DFT results

[transition-state theory on optB88-vdW//r2SCAN+rVV10 (no better than guessing on published processes)] clean Ru(0001) vs. SiOCH modelled as methylated a-SiO2 with 2.8 Si-CH3/nm² and 1.4 OH/nm², initial uptake of (2,4-dimethylpentadienyl)(ethylcyclopentadienyl)ruthenium after the inhibitor bis(dimethylamino)dimethylsilane (100 Pa; a layer with a one-molecule gap in each cell wherever it stays, which leaves SiOCH with none), precursor at 10 Pa (remark: r2SCAN+rVV10 missed its lab check on sticking probabilities; first steps on ideal surfaces, not a film's selectivity; one patch of a glass that a learned potential made; the slab may have a lower form; this approach missed its lab check on selectivity; uptake on Ru(0001) may be too high; uptake on SiOCH may be too low): log10 of the uptake rate on Ru(0001) over that on SiOCH (250 °C) = 7.7, log10 of the uptake rate on Ru(0001) over that on SiOCH (350 °C) = 6.8